compound  system  method  remark  result
polar orthorhombic (Pca21) HfO2 with La on 6.25% of the cation sites and compensating vacancies on 1.56% of the O sites  (111) film at +1% biaxial strain, one quasi-random Hf30La2O63 cell, uniform polarization reversal with the polar and spacer layers swapping roles  r2SCAN+rVV10  -  mean anion displacement relative to the cations 0.490 Å; effective charge per anion over the polarization reversal path -1.94 e
loss of one H atom from adsorbed HCOOH to the Ru(10-15) surface, leaving COOH* and H*, at a CO precoverage of 8.9 per nm²  1.35 nm² cell  harmonic transition-state theory on rev-vdW-DF2  this method missed its lab check on clean surfaces' barriers; the barrier may be too high, as the path starts above the reactants' lowest state; the layer rearranges into a higher form than its reference, and a lower one may exist; the search may have missed a lower arrangement of the layer; any barrier to entering the layer is left out  log10 of the reactive uptake coefficient at 300 °C, excluding site blocking by the layer -0.8
Ga-Zn-O in the amorphous phase (Ga:Zn at. ratio 1:1)  O atom (bonded to 1 Ga and 2 Zn; 3.95 Å from the defect) at an O vacancy (charge 0; the missing O was bonded to 3 Ga; nearest metals Ga at 1.6 Å, Ga at 1.7 Å, Ga at 2.4 Å, Zn at 3.0 Å and Zn at 3.4 Å)  r2SCAN  such values missed their lab check; a learned potential made the glass  ¹⁷O quadrupolar coupling constant C_Q 4.79 MHz; η_Q 0.05
TiN(111)/orthorhombic Hf0.5Zr0.5O2/TiN(111) stack with 5.6 additional O atoms per nm²  O atom (bonded to 2 Hf at 2.01 to 2.63 Å, 1 Zr at 2.13 Å and 1 La at 2.26 Å; bonded to the added La; 4.0 Å into the orthorhombic Hf0.5Zr0.5O2 from the electrode's outer plane that the polarization points away from) at La on Zr's site (2.9 Å into the orthorhombic Hf0.5Zr0.5O2 from the electrode's outer plane that the polarization points away from) in a stack  PBEsol ΔSCF on r2SCAN geometries  atoms' shifts narrowly missed their lab check; one small model of the interface; the oxide has a head-to-head domain wall; the oxide's binding energies are probably too high  O 1s BE (vs. E_F, calibrated to one measured line) 531.14 eV
isolated Ta adatom at the A-type step (square microfacet) of Pd(111)  -  transition-state theory on PBEsol  the same calculation in r2SCAN+rVV10 missed its lab check on barriers; the adatom is metastable, as it's lower once it enters or rearranges the surface  jump rate per path over the step edge to the lower terrace at 25 °C 6e-18 s⁻¹; jump rate per path over the step edge to the lower terrace at 100 °C 5.2e-12 s⁻¹; jump rate per path over the step edge to the lower terrace at 250 °C 3e-05 s⁻¹; jump rate per path over the step edge to the lower terrace at 400 °C 0.17 s⁻¹
bare TiO2(110) in the rutile structure  ordered monolayer of the phosphonic acid C12H11O3P (R-PO(OH)2 → RPO3H* + H*, R = biphenyl-4-yl, H* on a surface anion)  optB88-vdW on rev-vdW-DF2 geometries  this kind of calculation missed its lab check; sensitive to the slab's thickness; at one density or more, not every molecule is bonded to the surface; at one density or more, protons moved, so the layer isn't quite the equation's product  SAM packing density with the lowest energy per adsorbate (2.61 vs 3.49 vs 5.23) 2.61 molecules/nm²
aqueous hydrolysis of the silicon–nitrogen bond by H2O in silicon nitride modeled as the Si(NH2)2(OH)-NHSiH3 cluster  6 further explicit waters, in pure water, associative path  LC-ωPBE-D3(BJ)/SMD//B3LYP-D4  this method missed its lab check; ωB97M-V's Si-N barriers are far below those from measured etch rates  ΔG‡ at 25 °C (maximum rise in G from the reactants or any prior minimum) 45.6 kJ mol⁻¹; log10(k_Eyring/s⁻¹) per bond at 25 °C in pure water 4.8
Si(100)-(2×1), with one H on each dimer atom  reaction Si-H* + Sn(iPr)(NMe2)3 → Si-Sn(iPr)(NMe2)2* + HNMe2 (ligand exchange on a hydrogen-ended surface), 1.18 nm² cell  HSE06-D3(BJ)//r2SCAN+rVV10  not checked against measurements  E_ads before reaction (negative = bound) -0.80 eV; final-state energy with the by-product desorbed, referenced to the isolated reactants -1.15 eV; energy of the separated products relative to the separated reactants for the best site identified -1.39 eV; ΔE (separated reactants → adsorbed products, before desorption) -0.72 eV